Computed values

crystal  space group  method  ε′(633 nm)  absorptive part ε2 of the complex permittivity for 633 nm light
AlIrO4  Cmmm  DFT (r2SCAN)  6.2  2.5